Calculated properties

gas-phase DEA pathway from Mn(OH)2 to the fragment anion OH⁻ and its neutral counterpart Mn(OH) | r2SCAN-D4//ωB97X-D3(BJ) (remark: not checked against measurements) | 0 K thermochemical threshold energy: 2.65 eV
gas-phase dissociative electron attachment e⁻ + Si(tBu)F3 → Si(tBu)F2 + F⁻ | PBE0-D3(BJ)//ωB97X-D3(BJ) (remark: not checked against measurements) | 0 K thermochemical threshold energy: 3.51 eV
gaseous MoCl3, name: molybdenum trichloride | binary-encounter-Bethe (BEB) theory on Hartree-Fock orbitals with an ωB97M-V threshold (remark: not checked against measurements; Hartree-Fock's electronic state may differ from DFT's) | ⟨σ_ion v⟩ for Maxwellian electrons at kT_e = 2 eV: 2.7e-16 m³/s | ⟨σ_ion v⟩ for Maxwellian electrons at kT_e = 3 eV: 2.4e-15 m³/s | ⟨σ_ion v⟩ for Maxwellian electrons at kT_e = 5 eV: 1.7e-14 m³/s | ⟨σ_ion v⟩ for Maxwellian electrons at kT_e = 10 eV: 9.1e-14 m³/s
the gas-phase reaction CoCp(CO)2 + Si(CH3)(OSiH3)3 → Co(CH3)(CO)2 + Si(OSiH3)3(cyclo[CHCHCHCHCH]), second reactant: a molecular model of a methyl; surface modeled: a low-k organosilicate | transition-state theory with Eckart tunneling on ωB97M-V//ωB97X-D3(BJ) (remark: not checked against measurements; needs a change of spin, so may be far slower) | decadic logarithm of the infinite-pressure rate coefficient in cm³ s⁻¹ molecule⁻¹ for the triplet route at 100 °C: -49.3 | decadic logarithm of the infinite-pressure rate coefficient in cm³ s⁻¹ molecule⁻¹ for the triplet route at 200 °C: -42.3 | decadic logarithm of the infinite-pressure rate coefficient in cm³ s⁻¹ molecule⁻¹ for the triplet route at 300 °C: -37.6 | decadic logarithm of the infinite-pressure rate coefficient in cm³ s⁻¹ molecule⁻¹ for the triplet route at 400 °C: -34.3